(110)-oriented Ti3CoPd2 surface (space group No. 123), 7.9 Å thick film by PBEsol → density of states N(E) averaged over approximately E_F ± 0.2 eV 1.452 states/eV per atom, spin polarisation of the electronic states near the Fermi level 7.24 %, maximum local spin moment 0.627 Bohr magnetons
Zr6TiBi2 (space group No. 189), Hf_{Zr} (14-fold site), 5.56% Hf-doped by r2SCAN → lattice parameter a 7.834 Å, c 3.927 Å, average distance from the dopant site to its 2 nearest neighbors 2.725 Å, change in average atomic volume -0.169 %
EuCuAuGe2 (space group No. 22) by PBEsol → mean atomic volume 18.6 Å³ per atom
(110)-oriented VCrFe2 surface (space group No. 216), 4.0 Å thick film by r2SCAN (remark: doubtful) → total magnetic moment per atom 0.94 Bohr magnetons per atom
HfZrCr4 (space group No. 216), Ti_{Hf}, sublattice concentration 1/4 by BLYP → substitutional energy 0.05 eV
(100)-oriented AgCuIn2Te4 surface (space group No. 121), 15.8 Å thick film by r2SCAN → E_vac − E_CBM 4.92 eV
chalcopyrite ZnGeSb2 (space group No. 122) by PBEsol → c44 35.32 GPa, Γ-point frequency of the computational cell's topmost phonon branch 223.2 1/cm, polycrystalline Poisson's ratio ν (Hill average) 0.275, polycrystalline longitudinal sound velocity 3.979 km s⁻¹, polycrystalline transverse sound velocity 2.218 km s⁻¹, Debye temperature from elastic wave velocities 241.7 K
CsCrVCl6 (space group P312), (11-20) surface, 12.4 Å film by PBEsol → specific surface energy 0.28 J/m2
Zr2AuZn (space group No. 123), neutral V_{Zn}, 32-site supercell by r2SCAN → mean outward relaxation of the nearest neighbours around the defect -0.017 Å, greatest distance moved by any host atom 0.123 Å
TaNb4W5 (space group No. 123) by r2SCAN → lattice parameter a 3.227 Å, c 16.13 Å
SrCu2O2 (space group No. 70), Ga_{Cu}, sublattice concentration 1/12 by PBEsol → substitutional energy 0.05 eV
(11-20)-oriented LiCaSn surface (space group No. 187), 9.7 Å thick film by PBEsol → specific surface energy 0.81 J/m2
(100)-oriented YZnSn2 surface (space group No. 129), 6.5 Å thick film by optB88-vdW → work function φ 4.00 eV
Ca3NiIn3Ge2 (space group No. 189) by SG4 → density of states N(E) averaged over approximately E_F ± 0.2 eV 0.283 states/eV per atom
Ti2FeRh5B2 (space group P4/mbm), Pd substituting for Rh (14-fold site), 1 in 20 by r2SCAN (remark: doubtful) → spin polarisation of the electronic states near the Fermi level -22.51 %, M_tot per cell 17.57 Bohr magnetons
Zr4Cr2Ti5Mn (space group No. 38) by PET-OMat-S (machine-learned potential) → mean atomic volume 17.5 Å³ per atom
full-Heusler MnCo2Al, Fe_{Al}, sublattice concentration 1/8 by r2SCAN → substitutional energy 0.79 eV
TiNi3Zn2 (space group P4/mmm), (101) surface, 10.5 Å film by r2SCAN → work function φ 4.36 eV
TiS3 (space group No. 11), Bi_{S} (site 2 of 3), sublattice concentration 1/24 by HSE06+D3(BJ) (remark: doubtful: it includes the strain energy of another functional's geometry) → substitutional energy 1.96 eV
ZrSeTe (space group P21/m), sheet, 1 layer by rVV10 → work function φ 5.07 eV
Y8GeAs4S3 (space group No. 166), Sn_{As} (site 2 of 2), sublattice concentration 1/8 by r2SCAN → substitutional energy 2.58 eV
Ti2ZnN MAX phase, F_{N}, sublattice concentration 1/8 by r2SCAN → density of states N(E) averaged over approximately E_F ± 0.4 eV 0.508 states/eV per atom
Ga3AlAs4 (space group No. 115), Si_{Ga} (site 1 of 2), 8.33% Si-doped by HSE06 (remark: doubtful: differences from other cells or methods may come from unequal k-meshes, smearings or other settings) → calculated largest spacing between adjacent energy levels near the Fermi level 1.422 eV [measured: Ga0.75Al0.25As (alloy, F-43m): band gap = 1.81 eV (film, 300 K, direct, reflectivity)]
Mn4FeNi5 (space group No. 123) by r2SCAN → mean atomic volume 12.2 Å³ per atom
Cu2ZnSiSSe3 (space group Cm), (010) surface, 7.7 Å film by PBEsol → E_vac − E_CBM 4.09 eV
MgScZnIn (space group F-43m), (110) surface, 16.8 Å film by r²SCAN+SOC (remark: doubtful: it includes the strain energy of another functional's geometry) → specific surface energy 0.92 J/m2
Sr2ZnGeN (space group P21/m), (010) surface, 3.8 Å film by optB88-vdW (remark: doubtful: it includes the strain energy of another functional's geometry) → specific surface energy 0.74 J/m2
Nb5Te4 (space group No. 87), N_{Te}, sublattice concentration 1/12 by OFR2 (remark: doubtful: it includes the strain energy of another functional's geometry) → substitutional energy 0.28 eV
Mg3Cd2BeS3Te3 (space group Cm) by AK13 → E_onset (α = 10 μm⁻¹) 4.107 eV, R(589 nm) 14.44 %, refractive index n (λ = 589 nm) 2.226, imaginary refractive index (589 nm) 0.000, refractive index n (λ = 193 nm) 2.485, imaginary refractive index (193 nm) 1.714
TiSi2C3 (space group No. 156), Hf_{Ti}, sublattice concentration 1/9 by LDA (remark: doubtful: it includes the strain energy of another functional's geometry) → substitutional energy 0.33 eV
PtNi3Ge4 (space group Pm) by r2SCAN → formation energy from the elements -0.33 eV atom⁻¹
TiPt4 (space group No. 74) by HISS → calculated band-gap energy 0.00 eV